Computed values

the aqueous oxidation of the Si-H bond of SiH2(NH2)-H (a cluster model of hydrogen-rich nitride or polysilazane) by peracetic acid, 3 further explicit waters, etchant at 1 mol/L, multistep oxidation / DLPNO-CCSD(T)/CBS//B3LYP-D4 plus ωB97M-V/SMD solvation (remark: this method missed its lab check; probably overstates the barrier, as another protonated group would leave first) / largest free energy barrier at 25 °C measured from the reactants or any preceding minimum 57.7 kJ/mol / lg(k/s⁻¹) per bond from Eyring theory at 25 °C and c(etchant) = 1 mol/L 2.7
aqueous cleavage of the Si-C bond of Si(OH)2F-CH2SiH3 (a cluster model of SiC or SiCO) by water (helped by ethylenediamine), associative attack at 1 molar etchant, with 3 more water molecules included explicitly / ωB97M-V/SMD//B3LYP-D4 (remark: this method missed its lab check) / largest free energy barrier at 25 °C measured from the reactants or any preceding minimum 119.1 kJ/mol / lg(k/s⁻¹) per bond from Eyring theory at 25 °C and c(etchant) = 1 mol/L -8.1 / per-bond log_10(k_TST/L mol⁻¹ s⁻¹) at 25 °C in the dilute limit -8.1
aqueous H₂O₂ oxidation of Si–H in Si(OSiH₃)(SiH₃)₂-H with HCl present, a native-oxide-on-silicon cluster model, 3 additional explicit waters, 1 M preassociated etchant, alternative (not the lowest) path, one-step oxidation / LC-ωPBE-D3(BJ)/SMD//B3LYP-D4 (remark: this method missed its lab check) / largest free energy barrier at 25 °C measured from the reactants or any preceding minimum 150.5 kJ/mol
the aqueous cleavage of the Ge-Si bond of Ge(OH)2-Si on an edge of a ten-atom cage cut from silicon and capped with H, as on a (100) face, with Si elsewhere (a cluster model of SiGe) by water, 3 further explicit waters, in pure water, direct path with no adduct / ωB97M-V/SMD//B3LYP-D4 (remark: this method missed its lab check; rough, as its top isn't a saddle; ωB97M-V's barriers for Ge and SiGe are far above those from measured etch rates) / largest free energy barrier at 25 °C measured from the reactants or any preceding minimum 130.7 kJ/mol / log10 of the pseudo-first-order Eyring rate constant per bond in s⁻¹ at 25 °C in pure water -10.1
OH⁻-induced rupture of the Si–Si bond in the model SiGe cluster SiF₃-Si(SiH₃)(GeH₃)₂ in water, associative attack at 1 molar etchant, with 3 more water molecules included explicitly / ωB97M-V/SMD//B3LYP-D4 (remark: this method missed its lab check) / largest free energy barrier at 25 °C measured from the reactants or any preceding minimum 49.3 kJ/mol / lg(k/s⁻¹) per bond from Eyring theory at 25 °C and c(etchant) = 1 mol/L 4.2
aqueous-phase hydrolysis of the Ga-O linkage by H₃O⁺ in the Ga(OH)F(H₂O)-OGa(OH)₂(H₂O) cluster representing Ga₂O₃, 3 more waters included explicitly, 1 mol dm⁻³ etchant, proceeds by hydrolysis / PBE0-D3(BJ)/SMD//B3LYP-D4 (remark: this method missed its lab check; the metal has fewer neighbors than in many solids, so may react far more easily than its film; the metal may hold too few waters; ωB97M-V's barriers on metals are below measured ones; forms with a further bridge, which can be much lower, were left out) / largest free energy barrier at 25 °C measured from the reactants or any preceding minimum 46.3 kJ/mol / lg(k/s⁻¹) per bond from Eyring theory at 25 °C and c(etchant) = 1 mol/L 4.7
the aqueous cleavage of the Si-O bond of Si(CH3)F2-OSiH3 (a cluster model of a low-k organosilicate) by H3PO4, 3 further explicit waters, etchant at 1 mol/L, associative path / ωB97M-V/C-PCM//B3LYP-D4 (remark: this method missed its lab check) / largest free energy barrier at 25 °C measured from the reactants or any preceding minimum 71.2 kJ/mol / lg(k/s⁻¹) per bond from Eyring theory at 25 °C and c(etchant) = 1 mol/L 0.3
cleavage of the Si-N bond in Si(NH₂)F₂-NHSiH₃ (Si3N4 cluster model) by aqueous F⁻ in the presence of NH₄⁺, extra explicit H2O: 3, etchant: 1 mol/L, preassociated, mechanism: associative, path: alternative to lowest found / ωB97M-V/SMD//B3LYP-D4 (remark: this method missed its lab check; the vibrations don't confirm a saddle; ωB97M-V's Si-N barriers are far below those from measured etch rates) / largest free energy barrier at 25 °C measured from the reactants or any preceding minimum 28.3 kJ/mol
cleavage of the Ge-O bond in GeF₃-OSi(OH)₃ (a model cluster for Ge silicate) by aqueous H₃PO₄, with 3 extra explicit water molecules and 1 M etchant, via an associative route other than the lowest route identified / PBE0-D3(BJ)/SMD//B3LYP-D4 (remark: this method missed its lab check; rough, as a constrained structure stands in for a saddle) / largest free energy barrier at 25 °C measured from the reactants or any preceding minimum 49.8 kJ/mol
reaction in which peracetic acid oxidizes the Ge–Si bond of the SiGe model cluster Ge(SiH₃)(OH)F–SiH₃ in water, 1 M etchant, +3 explicit H2O, multi-step oxidation / r²SCAN-D4/SMD//B3LYP-D4 (remark: this method missed its lab check; ωB97M-V's barriers for Ge and SiGe are far above those from measured etch rates) / largest free energy barrier at 25 °C measured from the reactants or any preceding minimum 51.8 kJ/mol / lg(k/s⁻¹) per bond from Eyring theory at 25 °C and c(etchant) = 1 mol/L 3.7
aqueous SiH(SiH₃)(OH)-H + HF₂⁻ reaction (Si-H cleavage, Si cluster model), associative attack at 1 molar etchant, with 3 more water molecules included explicitly / DLPNO-CCSD(T)/CBS//B3LYP-D4 plus ωB97M-V/SMD solvation (remark: this method missed its lab check) / largest free energy barrier at 25 °C measured from the reactants or any preceding minimum 61.3 kJ/mol / lg(k/s⁻¹) per bond from Eyring theory at 25 °C and c(etchant) = 1 mol/L 2.1
the aqueous cleavage of the Si-Cl bond of Si(SiH3)3-Cl (a cluster model of silicon after a halogen's etch) by F⁻, 4 further explicit waters, etchant at 1 mol/L, associative path / PBE0-D3(BJ)/SMD//B3LYP-D4 (remark: this method missed its lab check; rough, as its top isn't a saddle) / largest free energy barrier at 25 °C measured from the reactants or any preceding minimum 32.8 kJ/mol / lg(k/s⁻¹) per bond from Eyring theory at 25 °C and c(etchant) = 1 mol/L 7.1
cleavage of the Si–O bond in Si(CH₃)₂(OH)-OSi(OH)₃, a molecular model of low-k organosilicate glass, by the H₂PO₄⁻ ion in water, associative attack at 1 molar etchant, with 3 more water molecules included explicitly / ωB97M-V/C-PCM//B3LYP-D4 (remark: this method missed its lab check; a lower path may exist) / largest free energy barrier at 25 °C measured from the reactants or any preceding minimum 116.6 kJ/mol / lg(k/s⁻¹) per bond from Eyring theory at 25 °C and c(etchant) = 1 mol/L -7.6
H₃PO₄-mediated Si–O bond scission in the SiO₂ model cluster SiF₃-OSiH₃ in water, associative attack at 1 molar etchant, with 2 more water molecules included explicitly / r²SCAN-D4/SMD//B3LYP-D4 (remark: this method missed its lab check) / largest free energy barrier at 25 °C measured from the reactants or any preceding minimum 45.7 kJ/mol / lg(k/s⁻¹) per bond from Eyring theory at 25 °C and c(etchant) = 1 mol/L 4.8
HCl-induced splitting of the Si–N bond in a water-solvated silicon nitride cluster (Si(NH₂)₂F-NHSiH₃), associative route in 1 M pre-associated etchant with 3 extra explicit solvent waters / r²SCAN-D4/SMD//B3LYP-D4 (remark: this method missed its lab check; probably overstates the barrier, as another protonated group would leave first; another of the molecules may react from a side branch more easily; ωB97M-V's Si-N barriers are far below those from measured etch rates) / largest free energy barrier at 25 °C measured from the reactants or any preceding minimum 75.0 kJ/mol / decadic logarithm of the Eyring–Polanyi rate per bond in s⁻¹ at 25 °C with the pre-formed etchant complex at 1 mol dm⁻³ -0.3
aqueous NH₃-assisted hydrolysis of the Si-O bond of Si(OH)₂-O in the ring Si(OH)₂O(SiH₂O)₄ (a cluster model of SiO₂), associative attack at 1 molar etchant, with 3 more water molecules included explicitly / LC-ωPBE-D3(BJ)/SMD//B3LYP-D4 (remark: this method missed its lab check) / largest free energy barrier at 25 °C measured from the reactants or any preceding minimum 60.0 kJ/mol / lg(k/s⁻¹) per bond from Eyring theory at 25 °C and c(etchant) = 1 mol/L 2.3
the aqueous cleavage of the Si-O bond of Si(CH3)2(OH)-OSiH3 (a cluster model of a low-k organosilicate) by HO2⁻ (keeping its O-O bond), 3 further explicit waters, etchant at 1 mol/L, associative path / ωB97M-V/SMD//B3LYP-D4 (remark: this method missed its lab check) / largest free energy barrier at 25 °C measured from the reactants or any preceding minimum 56.5 kJ/mol / lg(k/s⁻¹) per bond from Eyring theory at 25 °C and c(etchant) = 1 mol/L 2.9 / per-bond log_10(k_TST/L mol⁻¹ s⁻¹) at 25 °C in the dilute limit 3.4
the aqueous cleavage of the Mo-O bond of MoO2(OH)-OMoO2OH (a cluster model of MoO3) by water, 2 further explicit waters, in pure water, hydrolysis / ωB97M-V/C-PCM//B3LYP-D4 (remark: this method missed its lab check; the metal has fewer neighbors than in many solids, so may react far more easily than its film; the metal may hold too few waters; ωB97M-V's barriers on metals are below measured ones; forms with a further bridge, which can be much lower, were left out) / largest free energy barrier at 25 °C measured from the reactants or any preceding minimum 39.5 kJ/mol / log10 of the pseudo-first-order Eyring rate constant per bond in s⁻¹ at 25 °C in pure water 5.9
the aqueous cleavage of the Hf-O bond of Hf(OSiH3)2(OH)-OSiH3 (a cluster model of a silicate of Hf) by F⁻, 3 further explicit waters, etchant at 1 mol/L, a path on which the metal first binds the new group / PBE0-D3(BJ)/SMD//B3LYP-D4 (remark: this method missed its lab check; the metal has fewer neighbors than in many solids, so may react far more easily than its film; the metal may hold too few waters; ωB97M-V's barriers on metals are below measured ones; forms with a further bridge, which can be much lower, were left out) / largest free energy barrier at 25 °C measured from the reactants or any preceding minimum 58.4 kJ/mol / lg(k/s⁻¹) per bond from Eyring theory at 25 °C and c(etchant) = 1 mol/L 2.6
aqueous cleavage of the Si-Ge bond of SiH2-Ge on an edge of a ten-atom cage cut from silicon and capped with H, as on a (100) face, with Si elsewhere (a cluster model of SiGe) by water, microsolvated by 3 additional waters, in pure water, associative channel, not the lowest located / PBE0-D3(BJ)/SMD//B3LYP-D4 (remark: this method missed its lab check; rough, as a constrained structure stands in for a saddle; a structure keeps a stray imaginary mode; ωB97M-V's barriers for Ge and SiGe are far above those from measured etch rates) / largest free energy barrier at 25 °C measured from the reactants or any preceding minimum 111.0 kJ/mol
cleavage of the Si-N bond in Si(OH)₃-NH₂ (Si3N4 cluster model) by aqueous F⁻ in the presence of NH₄⁺, 3 additional explicit solvent waters, etchant standard state 1 mol/L, etchant pieces together from the start, second alternative route, associative / ωB97M-V/C-PCM//B3LYP-D4 (remark: this method missed its lab check; ωB97M-V's Si-N barriers are far below those from measured etch rates) / largest free energy barrier at 25 °C measured from the reactants or any preceding minimum 49.6 kJ/mol
the aqueous oxidation of the Si-C bond of Si(OH)2F-CH3 (a cluster model of a low-k organosilicate) by H2O2, 3 further explicit waters, etchant at 1 mol/L, an alternative to the lowest path found, multistep oxidation / LC-ωPBE-D3(BJ)/SMD//B3LYP-D4 (remark: this method missed its lab check) / largest free energy barrier at 25 °C measured from the reactants or any preceding minimum 187.1 kJ/mol
Ta-O scission by HO₂⁻(aq) (no O-O scission in the anion, Ta₂O₅ modeled as the cluster TaO(OH)₂-OTaO(OH)₂), 3 additional explicit waters, etchant concentration 1 mol/L, via initial coordination of the entering group to the metal / r²SCAN-D4/SMD//B3LYP-D4 (remark: this method missed its lab check; the metal has fewer neighbors than in many solids, so may react far more easily than its film; the metal may hold too few waters; ωB97M-V's barriers on metals are below measured ones; forms with a further bridge, which can be much lower, were left out) / largest free energy barrier at 25 °C measured from the reactants or any preceding minimum 69.1 kJ/mol / lg(k/s⁻¹) per bond from Eyring theory at 25 °C and c(etchant) = 1 mol/L 0.7
HF₂⁻-mediated Ge–Si bond scission in the SiGe model cluster GeH₂(SiH₃)-SiH₃ in water, 1 M etchant, no further explicit water, associative pathway, an alternative to the lowest one found / ωB97M-V/C-PCM//B3LYP-D4 (remark: this method missed its lab check; with so few waters the barrier may be far off; ωB97M-V's barriers for Ge and SiGe are far above those from measured etch rates) / largest free energy barrier at 25 °C measured from the reactants or any preceding minimum 145.9 kJ/mol